Calculated properties

r2SCAN meta-GGA predicts that La2Ni2AsP (P-6m2) has a unit-cell parameter a of 4.084 Å, a lattice constant c of 8.229 Å, a D_calc of 6.999 g/cc, a mean nearest-neighbour (NN) spacing of 2.605 Å and a minimum interatomic distance of 2.358 Å. r2SCAN meta-GGA gives bismuth substituting for yttrium (8-fold site) in Ge3 Y5 (#193) (on 1 of 20 sublattice sites) a unit-cell parameter a of 8.549 Å, a lattice constant c of 6.373 Å, an average distance from the impurity site to the 8 nearest atoms of 3.186 Å and a change in cell volume per atom of 0.132 %. r2SCAN meta-GGA predicts that strontium substituting for barium (8-fold site) in Ba3 Sn2 Zn2 (#12) (on 1 of 12 sublattice sites) has a unit-cell parameter a of 12.53 Å, a b-axis length of 5.076 Å, a lattice constant c of 8.258 Å, an average distance from the impurity site to the 8 nearest atoms of 3.477 Å and a change in cell volume per atom of -1.010 %. r2SCAN meta-GGA gives lanthanum substituting for scandium in Mg2 Sc1 Zn1 (#139) (on 1 of 10 sublattice sites) a unit-cell parameter a of 4.608 Å, a lattice constant c of 15.59 Å, an average distance from the impurity site to the 4 nearest atoms of 2.974 Å and a change in cell volume per atom of 2.405 %. DFT (PBEsol) predicts that a (110)-oriented film of Mn1 Mo1 V2 (around 8 Å in thickness) has a unit-cell parameter a of 4.162 Å, a b-axis length of 5.886 Å, a mean nearest-neighbour (NN) spacing of 2.454 Å and a vertical distance between the top and bottom atoms of 6.218 Å. r2SCAN meta-GGA predicts that Cd1 N2 Si1 (#122) has a unit-cell parameter a of 4.801 Å and a lattice constant c of 8.164 Å. r2SCAN+D3(BJ) predicts that Hf1 S4 Se4 Zr3 (#1) has a unit-cell parameter a of 3.720 Å, a b-axis length of 6.433 Å and a lattice constant c of 12.67 Å. r2SCAN meta-GGA predicts that Ag substituting for Fe in FeIn2Se4 (I-42m) (1 in 5) has a unit-cell parameter a of 5.801 Å, a lattice constant c of 11.64 Å, an average distance from the impurity site to the 4 nearest atoms of 2.646 Å and a change in cell volume per atom of 0.149 %. DFT (PBEsol) gives a (110)-oriented film of Sc4 Sr1 Zn5 (around 7 Å in thickness, indices relative to the ordered structure's axes) a unit-cell parameter a of 4.788 Å, a b-axis length of 17.03 Å, a mean nearest-neighbour (NN) spacing of 2.842 Å and a vertical distance between the top and bottom atoms of 6.150 Å. r2SCAN meta-GGA predicts that magnesium substituting for aluminum (site 1 of 2) in Al2 Ga3 N4 P1 (#8) (on 1 of 6 sublattice sites) has a unit-cell parameter a of 10.97 Å, a b-axis length of 3.222 Å, a lattice constant c of 8.143 Å, an average distance from the impurity site to the 4 nearest atoms of 2.086 Å and a change in cell volume per atom of 0.897 %. r2SCAN meta-GGA predicts that Pd7InBi2Te2 (I4/mmm) has a unit-cell parameter a of 3.984 Å and a lattice constant c of 32.06 Å. r2SCAN meta-GGA gives germanium substituting for silicon in Mg1 O7 Si2 Sn1 (#5) (on 1 of 6 sublattice sites) a unit-cell parameter a of 6.532 Å, a b-axis length of 8.376 Å, a lattice constant c of 4.701 Å, an average distance from the impurity site to the 4 nearest atoms of 1.760 Å and a change in cell volume per atom of 0.980 %. r2SCAN meta-GGA predicts that C1 N4 Si2 (#7) has a unit-cell parameter a of 7.373 Å, a b-axis length of 5.465 Å and a lattice constant c of 4.847 Å. r2SCAN meta-GGA predicts that Cd substituting for Zn in ScPt6Zn (P4/mmm) (1 in 4) has a unit-cell parameter a of 3.954 Å, a lattice constant c of 7.886 Å, an average distance from the impurity site to the 12 nearest atoms of 2.818 Å and a change in cell volume per atom of 1.071 %. r2SCAN+rVV10 gives indium substituting for molybdenum (next to 6 Se) in Mo3 Nb1 Se4 Te4 (#156) (on 1 of 9 sublattice sites) a unit-cell parameter a of 3.512 Å, a lattice constant c of 26.91 Å, an average distance from the impurity site to the 6 nearest atoms of 2.784 Å and a change in cell volume per atom of 2.248 %. r2SCAN meta-GGA gives Au1 La1 Y1 Zn1 (#216) a unit-cell parameter a of 7.359 Å. r2SCAN meta-GGA predicts that N5 Nb1 Ti2 Zr2 (#160) has a unit-cell parameter a of 3.118 Å and a lattice constant c of 38.34 Å. r2SCAN meta-GGA gives manganese substituting for iridium in Ga4 Ir1 Ru2 Sr1 (#166) (on 1 of 4 sublattice sites) a unit-cell parameter a of 4.224 Å, a lattice constant c of 27.78 Å, an average distance from the impurity site to the 8 nearest atoms of 2.640 Å and a change in cell volume per atom of 0.345 %. r2SCAN meta-GGA predicts that Hf3W2Ti3Si8 (Pm) has a unit-cell parameter a of 6.517 Å, a b-axis length of 3.736 Å and a lattice constant c of 10.07 Å. r2SCAN meta-GGA gives Sc substituting for Y (next to 2 Cu, 3 S and 1 Se) in Y4CuSeS2 (P2/m) (1 in 16) a unit-cell parameter a of 6.923 Å, a b-axis length of 3.895 Å, a lattice constant c of 6.940 Å, an average distance from the impurity site to the 6 nearest atoms of 2.729 Å and a change in cell volume per atom of -1.031 %. r2SCAN meta-GGA predicts that indium substituting for titanium in strontium hexafluorotitanate (SrTiF6) (#225) (on 1 of 4 sublattice sites) has a unit-cell parameter a of 8.669 Å, an average distance from the impurity site to the 6 nearest atoms of 2.034 Å and a change in cell volume per atom of 3.113 %. r2SCAN meta-GGA predicts that Ir3 Ni1 (#47) has a unit-cell parameter a of 2.696 Å, a b-axis length of 3.736 Å, a lattice constant c of 5.310 Å, a D_calc of 19.72 g/cc, a mean nearest-neighbour (NN) spacing of 2.616 Å and a minimum interatomic distance of 2.583 Å. r2SCAN meta-GGA gives Ni substituting for Ga in Ga2Se2Te (I41md) (1 in 16) a unit-cell parameter a of 7.332 Å, a lattice constant c of 10.77 Å, an average distance from the impurity site to the 4 nearest atoms of 2.417 Å and a change in cell volume per atom of -0.770 %. r2SCAN meta-GGA predicts that Ga3 La4 Sn1 (#25) has a unit-cell parameter a of 4.302 Å, a b-axis length of 4.676 Å and a lattice constant c of 11.65 Å. r2SCAN meta-GGA predicts that Ge2 Pt7 Zr1 (#69) has a unit-cell parameter a of 5.696 Å, a b-axis length of 5.697 Å and a lattice constant c of 20.28 Å. r2SCAN meta-GGA gives Ir8 Pd1 (#139) a unit-cell parameter a of 8.189 Å, a lattice constant c of 3.854 Å, a D_calc of 21.13 g/cc, a mean nearest-neighbour (NN) spacing of 2.688 Å and a minimum interatomic distance of 2.671 Å. r2SCAN+D3(BJ) predicts that ZrSn3S7Se (Pm) has a unit-cell parameter a of 8.706 Å, a b-axis length of 3.676 Å and a lattice constant c of 8.811 Å. r2SCAN meta-GGA predicts that C3 Ge1 Si8 (#25) has a unit-cell parameter a of 3.440 Å, a b-axis length of 10.61 Å and a lattice constant c of 4.969 Å. DFT (PBEsol) predicts that a (001)-oriented film of In2 Pd1 Sc1 (around 11 Å in thickness, indices relative to the ordered structure's axes) has a unit-cell parameter a of 4.340 Å, a b-axis length of 10.20 Å, a mean nearest-neighbour (NN) spacing of 2.780 Å and a vertical distance between the top and bottom atoms of 9.935 Å. r2SCAN+rVV10 predicts that gallium substituting for cadmium (next to 1 Se and 5 Te) in Cd2 Se1 Te1 (#129) (dopant: Ga, 12.5%) has a unit-cell parameter a of 4.124 Å, a lattice constant c of 11.81 Å, an average distance from the impurity site to the 6 nearest atoms of 2.955 Å and a change in cell volume per atom of -1.019 %. r2SCAN meta-GGA predicts that Hf substituting for Mo in Nb2MoCu (P4/mmm) (1 in 8) has a unit-cell parameter a of 3.280 Å, a lattice constant c of 5.963 Å, an average distance from the impurity site to the 14 nearest atoms of 2.979 Å and a change in cell volume per atom of 1.045 %. HSE06 hybrid DFT gives Ba2 Ga4 P1 Se7 (#3) (well-separated dopants) a unit-cell parameter a of 6.313 Å, a b-axis length of 23.05 Å, a lattice constant c of 6.471 Å and a shortest P–P distance of 6.564 Å.